According to r²SCAN+U, a (112)-oriented HfMnLa₂O₆ surface (P2₁/c) has a surface energy of 1.2 J/m². According to HSE06, HgCdS2 (I-42d) has a calculated least direct gap of 1.25 eV.